Calculated properties

Pt₃Te₇ (platinum telluride) (P3̄, trigonal) by r2SCAN+rVV10 -> shear elastic modulus 31 GPa, Young's modulus E 79 GPa
MgNiAl₆V₈O₃₂ (R3, rhombohedral) by r2SCAN+rVV10 -> shear elastic modulus 33 GPa, Young's modulus E 81 GPa
NaBaTeF (P4/nmm, tetragonal) by r2SCAN -> shear elastic modulus 18 GPa, Young's modulus E 47 GPa
K₅Ba₃Bi₄Hf₄O₂₄ (P4̄3m, cubic) by r2SCAN -> shear elastic modulus 93 GPa, Young's modulus E 230 GPa
intermetallic Pr₅Pt₂Bi (I4/mcm, tetragonal) by PBEsol -> shear elastic modulus 18 GPa, Young's modulus E 48 GPa
samarium dititanate (P2₁, monoclinic) by r2SCAN -> shear elastic modulus 81 GPa, Young's modulus E 209 GPa
Ti₂₅Mo₅N₂₉ (titanium molybdenum nitride) (P4/m, tetragonal) by r2SCAN -> shear elastic modulus 186 GPa, Young's modulus E 463 GPa
Ta₅WCrC₅ (tantalum tungsten chromium carbide) (I4mm, tetragonal) by r2SCAN -> shear elastic modulus 196 GPa, Young's modulus E 488 GPa
MoB₂O₆ (Pbcm, orthorhombic) by r2SCAN+U+rVV10 -> shear elastic modulus 24 GPa, Young's modulus E 61 GPa
NaGeS₂ (P1̄, triclinic) by r2SCAN -> shear elastic modulus 13 GPa, Young's modulus E 31 GPa
Ag₃Ga₃W₂O₁₂ (silver gallium tungsten oxide) (Ia3̄d, cubic) by r2SCAN -> shear elastic modulus 46 GPa, Young's modulus E 121 GPa
Ca7ZnMn8Te8O48 (P312) by r2SCAN+U -> shear elastic modulus 60 GPa, Young's modulus E 153 GPa
Cu₂Sc₂O₅ (copper scandium oxide) (Pna2₁, orthorhombic) by r2SCAN -> shear elastic modulus 68 GPa, Young's modulus E 178 GPa
InSbSe2 (R-3m) by r2SCAN+rVV10 -> shear elastic modulus 24 GPa, Young's modulus E 61 GPa
Zr2Fe3Ni (P-43m) by r2SCAN -> shear elastic modulus 75 GPa, Young's modulus E 190 GPa
CoNiSb (F-43m) by r2SCAN -> shear elastic modulus 40 GPa, Young's modulus E 108 GPa
Ca₇NdAl₄Ta₄O₂₄ (P1, triclinic) by r2SCAN+U -> shear elastic modulus 106 GPa, Young's modulus E 269 GPa
Zn₆Ni₂₃FeO₃₀ (zinc nickel iron oxide) (Cm, monoclinic) by r2SCAN+U -> shear elastic modulus 98 GPa, Young's modulus E 254 GPa
HgAl₂S₄ (mercury aluminum sulfide) (P4̄2c, tetragonal) by r2SCAN+rVV10 -> shear elastic modulus 21 GPa, Young's modulus E 54 GPa
Ba₃Ir₂O₉ (barium iridium oxide) (P6₃/mmc, hexagonal) by r2SCAN -> shear elastic modulus 21 GPa, Young's modulus E 56 GPa
Pt₁₄ZnGe (platinum zinc germanide) (R3m, rhombohedral) by r2SCAN -> shear elastic modulus 51 GPa, Young's modulus E 143 GPa
CsIn₂Te₄ (cesium indium telluride) (P1̄, triclinic) by r2SCAN+rVV10 -> shear elastic modulus 7 GPa, Young's modulus E 18 GPa
MgGa₂₆N₂₇ (magnesium gallium nitride) (F4̄3m, cubic) by r2SCAN -> shear elastic modulus 99 GPa, Young's modulus E 253 GPa
Na₂HfP₂ (sodium hafnium phosphide) (P3̄m1, trigonal) by r2SCAN -> shear elastic modulus 33 GPa, Young's modulus E 79 GPa